Simulation summary

| Formula | Space group | System | measured | Method | Remark | Result |
|---|---|---|---|---|---|---|
| tetragonal scheelite bismuth vanadate | I41/a | - | BiVO4 (C2/c): bulk modulus = 150 GPa | r2SCAN | - | bulk modulus 141 GPa |
| TaNi2Al | Fm-3m | (110) surface, thickness t = 6.3 Å | - | PBEsol | - | surface energy 2.3 J/m2 |
| Ir2AuZn3 | P2/m | - | - | r2SCAN | - | density of states within about 0.4 eV of the Fermi level 0.205 states/eV per atom; shear modulus (Hill average) 78.27 GPa; Young's modulus (Hill average) 207.5 GPa; Poisson's ratio (Hill average) 0.326; longitudinal speed of sound in a polycrystal 4.449 km/s; transverse speed of sound in a polycrystal 2.263 km/s |
| MgPt6Sn | P4/mmm | neutral magnesium-on-tin antisite defect, 32 atoms per supercell, pure elements as reference | - | PBEsol | - | defect formation energy -0.6 eV |
| Ba2Ti5O9 | P4/mmm | - | - | r2SCAN+D3(BJ)-ATM | - | density of states within about 0.4 eV of the Fermi level 0.337 states/eV per atom |
| sodium copper trifluoride (NaCuF3) | Pnma | (100) surface, thickness t = 11.1 Å | - | HSE06 | doubtful: two programs disagree under PBEsol | largest spin moment on one atom 0.836 μB |
| TiW7 | P-4m2 | titanium-site niobium, 1 out of 4 | - | r2SCAN | - | substitution energy 0.1 eV |
| Ni2AlSi3 | C2221 | - | - | HSE06 | - | energy of formation -0.5 eV/atom |
| In6AlGaSb8 | Amm2 | - | - | r2SCAN | - | density 5.437 g/cm³; mean distance to the nearest neighbour 2.737 Å; lattice constant a 9.137 Å; lattice constant b 9.131 Å; lattice constant c 12.88 Å; mean distance from Ga to its 4 nearest neighbours 2.676 Å |
| Al2O3 | P21/c | P substituting for O (site 1 of 3), 4.17% P | undoped Al2O3 (α, R-3c): band gap = 8.8 eV (direct) | r2SCAN | - | computed widest gap near the Fermi level 1.799 eV; computed gap between filled and empty levels 0.719 eV |
| CaTaNO2 | I4/mcm | (100) surface, thickness t = 8.1 Å | bulk CaTaNO2 (perovskite, Pnma): optical gap = 2.4 eV (powder, from absorption onset wavelength, diffuse reflectance) | HSE06 | - | computed smallest direct gap 2.864 eV |
| InAlB4N6 | P3m1 | indium-site silicon, 1 out of 4 | - | PBEsol | - | net spin moment of the cell 1 μB; largest spin moment on one atom 0.235 μB |